Na₂O₂ in P6̄2m was studied in r²SCAN, where its formation energy from the elements equals -1.20 eV per atom. When it is measured, the formation enthalpy is -1.324 eV/atom (298 K). Ga₄AsP₃ in P4̄3m was studied in HSE06, where its theoretical band gap equals 1.94 eV. Experiment gives GaP0.75As0.25 (alloy, F-43m) a band gap of 2.12 eV (300 K, indirect, single-crystal epitaxial film, optical measurement).